Calculated properties

Task: estimate the rev-vdW-DF2 result for Ag2Cr3SeS5Te (#143) (remark: doubtful: it includes the strain energy of another functional's geometry).
Answer: alloy formation enthalpy from the P-62m parent compounds Ag2Cr3S6Te and Ag2Cr3Se6Te -2.788 meV per atom